Simulation summary

phosphorus vacancy in the vicinity of the interface between a pseudomorphic In0.5Ga0.5P layer and GaAs(001), 3.5 Å from interface 1 on the In0.5Ga0.5P side, at a site with 2 Ga and 2 In nearest neighbours by HISS (remark: one site in one model; includes a wider rearrangement of the stack; not converged with the cell's size; the same calculation in HSE06 missed its lab check) => E(-1/-3) − EV, with EV of GaAs 1.53 eV
interstitial H in the near-interface region of the HfO2/Ga-terminated GaAs(001) system, 0.1 Å into the GaAs from interface 2, the lower cation-terminated (001) face of GaAs against HfO2, bonded to 1 O at charge +1, bonded to 1 Ga + 1 Hf at charge -1 by TASK (remark: one site in one model; the same calculation in HSE06 missed its lab check) => E(+1/-1) − EV, with EV of GaAs 0.89 eV
vacant arsenic site near the boundary between the Al2O3 overlayer and gallium-terminated GaAs(001), d = 1.7 Å from interface 1 on the GaAs side, upper GaAs (001) face with cation termination contacting Al2O3, 4×Ga coordination by TASK (remark: one site in one model; one charge is only metastable; the defect moves or rebonds away from this site; includes a wider rearrangement of the stack; a lower state of another sort isn't counted; not converged with the cell's size; the same calculation in HSE06 missed its lab check) => E(+2/+1) − EV, with EV of GaAs -0.29 eV
interface-adjacent H interstitial at the coherent Al0.25Ga0.75As/GaAs(001) heterointerface, interface 1, 5.7 Å into the GaAs, charge-dependent bonding: 1 As + 1 Ga (q = +1), 1 Ga (q = -1) by HISS (remark: one site in one model; a metastable level in HSE06; the same calculation in HSE06 missed its lab check) => E(+1/0) − EV, with EV of GaAs 1.43 eV